PBEsol+D3 run on InAlSb₂ in R3m, no. 160, [1-100], [0001] shear strain component = +6.75% (remark: without LO-TO splitting) finished: top optical phonon = 316 cm-1
PBEsol run on GaAl2B2As5 in Imm2, -1% uniaxial strain along [100] (remark: without LO-TO splitting) finished: top optical phonon = 609 cm-1